DFT results

NbV5C3 (space group P31m); HSE06 hybrid DFT; average DOS within approximately ±0.2 eV of the Fermi level: 0.306 states/eV per atom
At2 Cl1 La1 (space group R3m, rhombohedral), (0001)-plane biaxial strain: +3%, cell clamped out of plane; rev-vdW-DF2; orientationally averaged effective hole mass (harmonic average): 0.526 m_0; strain energy per atom: 16.40 meV/atom; average in-plane stress (tensile positive): 2.170 GPa
Ag1 Li1 S4 Sc2 (space group Ima2, orthorhombic); r2SCAN meta-GGA; formation energy per atom: -1.7 eV/atom
C5H12Cl2N2Pd (space group P212121, orthorhombic), at 4.5 gigapascals; r2SCAN meta-GGA; electron effective mass m*: 5.07 m_0
HfTa4W5 (space group P4/mmm), +2.4% shear strain between [100] and [001]; MS-B86bl; average DOS within approximately ±0.2 eV of the Fermi level: 0.881 states/eV per atom
Mg1 O3 Pt1 (space group P6322, hexagonal); HSE06 hybrid DFT; volume per atom: 11 Å³ per atom
ordered Cd0.2Mg0.2Zn0.6O (space group P1, triclinic), -2.4% [010] uniaxial strain; HSE06 hybrid DFT; maximum first-shell O–neighbour separation r_max: 2.193 Å; strain averaged over the two transverse directions: 0.874 %
Mg2CdZnO4 (space group Pm); PBEsol+D3 (remark: without LO-TO splitting); highest phonon wavenumber at q = 0 (without LO–TO splitting): 593 cm^-1
Ba4GeBr10 (space group I4/m); GAM; formation energy per atom: -1.9 eV/atom
ordered TaMn2Ge0.5Si0.5 (space group P4/mmm, tetragonal), using the V2Mn4GeSi cell parameters; PET-OMat-S (machine-learned potential); stiffness matrix element C44: 116.5 GPa; Hill-averaged Poisson ratio: 0.318; longitudinal sound speed in the polycrystalline material: 6.447 km s⁻¹; transverse wave speed cT in a polycrystalline solid: 3.329 km s⁻¹; Debye temperature ΘD from the average sound velocity: 487.3 K
WNi7 (space group Fm-3m); DFT-LDA (remark: doubtful: it includes the strain energy of another functional's geometry); formation energy per atom: 0.0 eV/atom
ZnAl2O4 (space group P-42m); DFT (PBEsol); lowest Γ-point phonon frequency excluding acoustic modes (imaginary reported as negative): 162.1 cm^-1